First-principles data

Compound; Symmetry; System; Method; Result
Mo3Co3Al2; R32; Pb_Al defect, substituted fraction x = 1/8; hybrid DFT (HSE06); density of states within about 0.4 eV of the Fermi energy 0.629 states/eV per atom
YTa2N4; Cmcm; -; hybrid DFT (HSE06); density of states within about 0.4 eV of the Fermi energy 0.105 states/eV per atom
RuCo2Al3; P4/mmm; neutral V_Co defect, 24 atoms per supercell; DFT (r2SCAN); density of states within about 0.4 eV of the Fermi energy 0.462 states/eV per atom
CaAu10Cu2; P-1; neutral N_i defect, 26 atoms per supercell; hybrid DFT (HSE06); density of states within about 0.4 eV of the Fermi energy 0.242 states/eV per atom
Ti2Sn3Se10; C2/m; -; HSE12; density of states within about 0.4 eV of the Fermi energy 0.142 states/eV per atom
TiW2NbSe8; P-6m2; -; DFT (r2SCAN); density of states within about 0.4 eV of the Fermi energy 0.325 states/eV per atom
FeMoO4; F-43m; -; vdW-DF-C09; "density of states within about 0.4 eV of the Fermi energy 0.384 states/eV per atom; electron spin polarization in an energy window around EF -100 %; maximum spin magnetic moment on a single atom 3.488 μB"
Ga8As3Sb5; Pm; -; DFT-LDA; density of states within about 0.4 eV of the Fermi energy 0.053 states/eV per atom